DFT results

Compound; Method; Remark; n-SBH [eV]; p-SBH [eV]
Pnma Ni2Si(100) on Fm-3m CsH(100); r²SCAN+rVV10 with HSE06 band edges; this method failed a lab check: a barrier's change between two metals on one substrate; 1.02; 2.21